r2SCAN+SOC run on Ti4MoC5 (space group R-3m, rhombohedral) finished: formation energy per atom = -0.9 eV atom⁻¹
r²SCAN run on NaCl-type GaTe, Se_Te, 1 in 16 finished: ΔE_sub = -0.2 eV
revTPSS run on linzhiite (FeSi2), Nb_Si, 1 in 16 (remark: doubtful: it includes the strain energy of another functional's geometry) finished: ΔE_sub = 1.6 eV
HSE06 run on Sr2InSbO6 (space group C2/m, monoclinic), F_O (3-fold site), 1 in 18 (remark: doubtful: it includes the strain energy of another functional's geometry) finished: ΔE_sub = 0.2 eV
PBEsol run on CaTaGe (space group P4/nmm), neutral Ta vacancy, 24-atom cell, from the pure elements finished: E_form = 2.8 eV
MACE-MPA-0 (machine-learned potential) run on Ti3WCo2 (space group P4/mmm), neutral Ti vacancy (14-fold site), 24-atom cell, from the pure elements finished: E_form = 3.0 eV
PBEsol run on Ag3BiSe4 (space group Pmn21, orthorhombic), V_Ag^× (site 1 of 2), 32-atom cell, from the pure elements (remark: doubtful: a reported test of magnetic order or of stability may not show what is said of it) finished: E_form = 0.6 eV
optB88-vdW run on Na2InGaSe4 (space group I-4, tetragonal) finished: theoretical bandgap energy = 1.6 eV
PBEsol run on Sc5AuCu4 (space group P4/mmm, tetragonal), (101) face, 12.7 Å film finished: surface energy σ = 1.7 J m⁻²
PBEsol run on HfZrZn2 (space group P4/mmm, tetragonal), Zn_Hf^×, 32-atom cell, from the pure elements finished: E_form = 0.7 eV
HSE06 run on Co3Si2 (space group P-3m1) finished: theoretical bandgap energy = 0.0 eV
HSE06 run on Mn2IrRh2PtGa2 (space group P-4m2, tetragonal) finished: theoretical bandgap energy = 0.0 eV
HSE06 run on Fe3RhCo2 (space group P4/mmm, tetragonal), (110) face, 4.0 Å film finished: work function Φ = 4.4 eV
PBEsol+SOC run on Mn2As2O7 (space group C2/m) (remark: not the ground state) finished: largest single-site spin moment (m_max) = 4.494 μ_B, highest atom-resolved orbital moment m_L in absolute value = 0.000 μ_B
LDA run on PdSnSe4 (space group P2/m), sheet, 3 layers finished: theoretical bandgap energy = 0.2 eV
r2SCAN+D3(BJ)-ATM run on MgPd4In3 (space group I4/mmm, tetragonal), V_Mg^×, 32-atom cell, from the pure elements finished: E_form = 2.3 eV
MACE-MPA-0 (machine-learned potential) run on 2H-ScCuO2, Na_Cu, 1 in 8 finished: ΔE_sub = -1.2 eV
r²SCAN run on AuCu2Sn (space group Amm2, orthorhombic), Li_Cu (site 2 of 3), 6.25% Li finished: density of electronic states g(E) within roughly 0.4 eV on either side of the Fermi level = 0.281 states/eV per atom
EV93 run on Sr2MnAsO6 (space group I4/m) finished: largest single-site spin moment (m_max) = 3.553 μ_B
MACE-MPA-0 (machine-learned potential) run on Ni2CuAl4 (space group R-3m, rhombohedral), (11-20) face, 6.1 Å film finished: surface energy σ = 1.4 J m⁻²
LDA run on Mg2Pd2In3 (space group C2/m, monoclinic), (110) face, 7.8 Å film finished: theoretical bandgap energy = 0.0 eV
HSE06 run on Ag2PbSnCl6 (space group R3, rhombohedral), V_Ag^× (site 1 of 2), 30-atom cell finished: theoretical largest energy gap near the Fermi level = 2.222 eV, theoretical occupied-unoccupied gap = 0.788 eV, net spin magnetic moment per cell = 1 μ_B, largest single-site spin moment (m_max) = 0.278 μ_B
HSE06 run on Ga4SiO8 (space group C2/m, monoclinic), (001) face, 7.5 Å film finished: mean nearest-neighbor separation = 1.825 Å, vertical distance between the film's topmost and bottommost nuclei = 6.856 Å, min. internuclear distance = 1.778 Å
HSE06 run on In2PSb (space group I-42d, tetragonal), (110) face, 6.6 Å film finished: theoretical minimum direct band gap = 1.177 eV
PBEsol run on TiSi7C8 (space group Cm, monoclinic) finished: theoretical largest energy gap near the Fermi level = 1.608 eV, theoretical occupied-unoccupied gap = 1.608 eV
BEEF-vdW run on YSc4AlN6 (space group Pmmm, orthorhombic), Pb_Sc (site 1 of 2), 1 in 8 (remark: doubtful: it includes the strain energy of another functional's geometry) finished: ΔE_sub = 6.5 eV
SevenNet-l3i5 (machine-learned potential) run on Ca2Fe2Ge2N (space group C2/m, monoclinic) finished: volume per atom = 17 Å^3/atom
HSE06 run on HfTi2Si2 (space group P4/mbm), (100) surface, 6.9 Å film finished: theoretical bandgap energy = 0.0 eV
r2SCAN+rVV10 run on Hf4InGa (space group P4/mcc, tetragonal) finished: density of electronic states g(E) within roughly 0.4 eV on either side of the Fermi level = 0.938 states/eV per atom
SevenNet-0 (machine-learned potential) run on Mg2ZnO3 (space group I4/mmm, tetragonal), H_O (next to 2 Mg and 4 Zn), 1 in 15 finished: ΔE_sub = 4.3 eV
LDA run on MoSi2-type Au2Al, (100) face, 8.3 Å film (remark: doubtful: it includes the strain energy of another functional's geometry) finished: surface energy σ = 1.5 J m⁻²
SevenNet-0 (machine-learned potential) run on Ba4Zn2As2BiSb (space group Pm, monoclinic) finished: bulk elastic modulus = 27 GPa